Calculated properties

- bare (0001) face of ruthenium, reaction Hf(MeCp)2Me2 → C14H19Hf* + H* (by C-H scission; Hf(MeCp)2Me2 = dimethylbis(methylcyclopentadienyl)hafnium) at a full inhibitor layer of butanethiol (bound by BuSH → C4H9S* + ½ H2; 5.7 per nm²), 1.57 nm² cell, gas at 10 Pa: transition-state theory on rev-vdW-DF2//r²SCAN+rVV10 (remark: not checked against measurements; from a constrained structure, not a true saddle; with estimated vibrations) log10 of the surface reaction rate constant relative to the adsorbed state, k in s⁻¹, T = 250 °C -44.5
- bare (110) face of tungsten, reaction [C4H9S]* + Mo(PhEt)2 → [C4H9S]Mo(PhEt)* + PhEt (Mo(PhEt)2 = bis(ethylbenzene)molybdenum) at a full inhibitor layer of butanethiol (bound by BuSH → C4H9S* + ½ H2; 6.1 per nm²), 1.48 nm² cell, gas at 10 Pa: transition-state theory on optB88-vdW//r²SCAN+rVV10 (remark: not checked against measurements; from a constrained structure, not a true saddle; its electronic state is in doubt; with estimated vibrations) log10 of the surface reaction rate constant relative to the adsorbed state, k in s⁻¹, T = 250 °C -81.5
- bare (111) face of copper, reaction HfCp(NMe2)3 → Hf(C5H5)(NMe2)2* + NMe2* (HfCp(NMe2)3 = (cyclopentadienyl)tris(dimethylamido)hafnium) at a full inhibitor layer of (dimethylamino)dimethyl(octyl)silane (bound by SiMe2(nOct)(NMe2) → SiC12H28N* + ½ H2; 1.3 per nm²), 1.48 nm² cell, gas at 10 Pa: transition-state theory on optB88-vdW//r²SCAN+rVV10 (remark: not checked against measurements; an unconfirmed saddle; with estimated vibrations) log10 of the surface reaction rate constant relative to the adsorbed state, k in s⁻¹, T = 250 °C -13.4
- α-cristobalite SiO2(101) with 4.9 Si-H per nm², reaction Si-H* + Hf(MeCp)2Me(OMe) → Si-Hf(MeCp)2(OMe)* + CH4 (Hf(MeCp)2Me(OMe) = methoxo(methyl)bis(methylcyclopentadienyl)hafnium), 1.63 nm² cell, gas at 10 Pa: transition-state theory on ωB97M-V//r²SCAN+rVV10 (remark: r2SCAN+rVV10 missed its lab check on sticking probabilities; with estimated vibrations) log10 of the surface reaction rate constant relative to the adsorbed state, k in s⁻¹, T = 250 °C -8.8
- amorphous Al2O3 with 7.2 OH/nm², reaction MoF6 → MoF5* + F* at a full inhibitor layer of (dimethylamino)trimethylsilane (bound by SiMe3(NMe2) + H* → SiC3H9* + C2H7N; 2.7 per nm²), 1.11 nm² cell, gas at 10 Pa: transition-state theory on r²SCAN+rVV10 (remark: not checked against measurements; one patch of a glass that a learned potential made; the slab has a lower form; with estimated vibrations) log10 of the surface reaction rate constant relative to the adsorbed state, k in s⁻¹, T = 400 °C -5.7
- amine-functionalized monoclinic HfO2(001) bearing 3.8 bridging NH2 and 3.8 bridging OH groups per square nanometer, reaction N-H* + Ru(EtCp)2 → N-Ru(EtCp)* + EtCpH (Ru(EtCp)2 = bis(ethylcyclopentadienyl)ruthenium), 1.06 nm² cell, gas at 10 Pa: transition-state theory on rev-vdW-DF2//r²SCAN+rVV10 (remark: this method missed its lab check on sticking probabilities; crowded by its periodic images; the slab has a lower form; with estimated vibrations) log10 of the surface reaction rate constant relative to the adsorbed state, k in s⁻¹, T = 250 °C -10.2
- model ruthenium native oxide, disordered RuO2 on Ru(0001), OH density 3.8 per nm², reaction C3H9Si* + H2O → C3H10OSi + H* at a full inhibitor layer of (dimethylamino)trimethylsilane (bound by SiMe3(NMe2) + H* → SiC3H9* + C2H7N; 2.5 per nm²), 1.57 nm² cell, gas at 10 Pa: transition-state theory on optB88-vdW//r²SCAN+rVV10 (remark: r2SCAN+rVV10 missed its lab check on layers' densities and losses; a higher saddle may lie on the way; a lower path may exist; its electronic state is in doubt; one patch of a glass that a learned potential made; with estimated vibrations) log10 of the surface reaction rate constant relative to the adsorbed state, k in s⁻¹, T = 250 °C -5.1
- bare TiN(100), reaction Mo(cht)(CO)3 → Mo(cht)(CO)2* + CO* (Mo(cht)(CO)3 = tricarbonyl(cycloheptatriene)molybdenum) at a full inhibitor layer of pyridine (bound by pyridine → C5H4N* + ½ H2; 4.5 per nm²), 1.78 nm² cell, gas at 10 Pa: transition-state theory on optB88-vdW//r²SCAN+rVV10 (remark: not checked against measurements; from a constrained structure, not a true saddle; its electronic state is in doubt; with estimated vibrations) log10 of the surface reaction rate constant relative to the adsorbed state, k in s⁻¹, T = 250 °C -53.7
- hydroxylated monoclinic ZrO2(-111) facet bearing 4.5 bridging OH groups per square nanometer, reaction O-H* + MoO2(acac)2 → O-MoO(OH)(acac)2* (MoO2(acac)2 = bis(acetylacetonato)dioxomolybdenum), 1.33 nm² cell, gas at 10 Pa: transition-state theory on ωB97M-V//r²SCAN+rVV10 (remark: r2SCAN+rVV10 missed its lab check on sticking probabilities; crowded by its periodic images; includes a rearrangement of the surface; with estimated vibrations) log10 of the surface reaction rate constant relative to the adsorbed state, k in s⁻¹, T = 250 °C -3.0
- a-Si3N4 with 4.3 F/nm² and 4.3 NH/nm², reaction Ru(dmbd)(CO)3 → RuC9H10O3* (in which the surface's Si-N bond parts; Ru(dmbd)(CO)3 = tricarbonyl(2,3-dimethylbutadiene)ruthenium), 1.16 nm² cell, gas at 10 Pa: transition-state theory on rev-vdW-DF2//r²SCAN+rVV10 (remark: this method missed its lab check on sticking probabilities; its edge-sharing tetrahedra may be unusually reactive; one patch of a glass that a learned potential made; the slab has a lower form; with estimated vibrations) log10 of the surface reaction rate constant relative to the adsorbed state, k in s⁻¹, T = 250 °C -7.2
- clean c-TaN(100), distorted, reaction Hf(OiPr)4 → C12H27HfO4* + H* (by C-H scission, with the H going to the surface's N; Hf(OiPr)4 = tetraisopropoxohafnium), 1.54 nm² cell, gas at 10 Pa: transition-state theory on rev-vdW-DF2//r²SCAN+rVV10 (remark: this method missed its lab check on sticking probabilities; a structure isn't fully relaxed; its electronic state is in doubt; the ideal slab's distortion is peculiar to this cell; with estimated vibrations) log10 of the surface reaction rate constant relative to the adsorbed state, k in s⁻¹, T = 250 °C 0.3
- clean (110) surface of NiAl, reaction Hf(NMe2)4 → C8H23HfN4* + H* (by C-H scission; Hf(NMe2)4 = tetrakis(dimethylamido)hafnium) at a full inhibitor layer of butanethiol (bound by BuSH → C4H9S* + ½ H2; 6.5 per nm²), 0.92 nm² cell, gas at 10 Pa: transition-state theory on rev-vdW-DF2//r²SCAN+rVV10 (remark: not checked against measurements; a surface atom is drawn up, over an unknown barrier; crowded by its periodic images; from a constrained structure, not a true saddle; the inhibitors move aside, over an unknown barrier; with estimated vibrations) log10 of the surface reaction rate constant relative to the adsorbed state, k in s⁻¹, T = 250 °C -56.7